First-principles data

## HfTe$_{2}$Cl$_{2}$ (1 1 0) surface in #12, 10.7-Å-thick slab
WC results
remark: doubtful
density of states within about 0.2 eV of the Fermi level: 0.305 states/eV per atom